DFT results

hybrid DFT (HSE06) run on matlockite-type BaFCl (P4/nmm), +3.6% shear strain between [001] and [110] finished: theoretical direct gap E_g,dir = 6.777 eV, elastic strain energy = 1.874 meV atom⁻¹, shearing stress (τ) = 0.709 GPa
DFT (r2SCAN) run on K₂BaSrI₆ (No. 146) finished: static ε_r = 5.7